calcium and niobium co-doped GaN, rocksalt phase, at 4.17% and 2.08% of the cation sites, respectively, no applied stress, one SQS realization with cell contents Ga₄₅Ca₂NbN₄₈ | DFT-PBEsol (remark: the same calculation in r2SCAN+rVV10 missed its lab check) | energy relative to the wurtzite phase: 734.6 meV per formula unit
zinc blende GaN with Hf on 12.5% of the cation sites and compensating vacancies on 4.17% of the cation sites, stress-free, one quasi-random Ga40Hf6N48 cell | DFT (r2SCAN) (remark: not checked against measurements) | energy relative to the wurtzite phase: 45.7 meV per formula unit
Y-doped layered hexagonal Al₀.₇₅Sc₀.₂₅N (2.08% of cation sites, layers held flat), no applied stress, one SQS realization with cell contents Al₃₅Sc₁₂YN₄₈ | DFT (r2SCAN) (remark: not checked against measurements) | energy relative to the wurtzite phase: 128.3 meV per formula unit
zinc-blende-type GaN alloyed with Mg and Hf at cation fractions of 12.5% and 12.5%, respectively, no applied stress, one SQS realization with cell contents Ga₃₆Mg₆Hf₆N₄₈ | DFT (LDA) (remark: not checked against measurements) | energy relative to the wurtzite phase: 11.7 meV per formula unit